Computed values

The V_O^0 defect (site 1 of 6) in magnesium zinc oxide MgZn5O6 in P3m1 (36-atom supercell) was studied in HSE06@PBE, where its calculated largest spacing between adjacent energy levels near the Fermi level equals 2.369 eV and its calculated gap between the highest occupied and lowest unoccupied levels equals 2.369 eV. TlCsClI in P4mm was studied in HSE06@PBE, where its calculated largest spacing between adjacent energy levels near the Fermi level equals 3.335 eV and its calculated gap between the highest occupied and lowest unoccupied levels equals 3.335 eV. The V_Se^0 defect in a sheet of Ga2SeS (48-atom supercell) was studied in AM05, where its calculated largest spacing between adjacent energy levels near the Fermi level equals 1.713 eV and its calculated gap between the highest occupied and lowest unoccupied levels equals 1.713 eV. The C_N defect (next to 3 Ga and 1 In) in indium gallium aluminum nitride In2GaAl2N5 in R3m (1 out of 15) was studied in HSEsol, where its calculated largest spacing between adjacent energy levels near the Fermi level equals 1.763 eV and its calculated gap between the highest occupied and lowest unoccupied levels equals 0.000 eV.